Computed values

According to r²SCAN+rVV10, AlMe3 adsorbed on α-quartz SiO2(0001) with 9.7 geminal silanols per nm² (coverage 0.70 per nm², intact) has a surface distortion energy of 0.35 eV, a deformation energy of the adsorbate of 0.29 eV, an interaction energy between the deformed adsorbate and the deformed surface of -1.69 eV and a nonlocal dispersion component of E_ads of -0.32 eV.
According to ωB97M-V/SMD//B3LYP-D4 with no outer waters, the MoO2(C2O4)2²⁻ ion in water solution (distorted octahedral, singlet, ligand bound by 4 carboxyl O; ligand, in any protonation state: oxalate) has a Wiberg bond order, Mo–carboxyl O (minimum) of 0.29, a highest WBI among the bonds from Mo to the ligand's carboxyl O atoms of 0.52, a lowest Mo–oxo Wiberg bond index of 1.76 and a WBI_max(Mo=O) of 1.77.
At the optB88-vdW//rev-vdW-DF2 level, CH3OH* → CH2OH* + H* on the Si-terminated (10-11) surface of hexagonal MoSi2 (remark: the same calculation in rev-vdW-DF2 missed its lab check) shows an activation energy from the adsorbed reactant of 1.48 eV and a saddle-point energy with respect to the gaseous reactant of 0.85 eV.
According to PBEsol (partly with r²SCAN force constants) + T-matrix and Boltzmann transport, a F substitutional in cubic diamond (carbon) (neutral, 1 unpaired electron, 1e20 defects/cm³) (remark: the same calculation in r2SCAN missed its lab check; leaves out scattering by the defect's spin or reorientation; from a small supercell, whose images affect the defect strongly) has a lattice thermal conductivity (T = 300 K, boundary mean free path Λ_b = 20 nm) of 62.9 W m⁻¹ K⁻¹, a lattice thermal conductivity (T = 300 K, boundary mean free path Λ_b = 100 nm) of 160 W m⁻¹ K⁻¹ and a lattice thermal conductivity (T = 300 K, boundary mean free path Λ_b = 1000 nm) of 299 W m⁻¹ K⁻¹.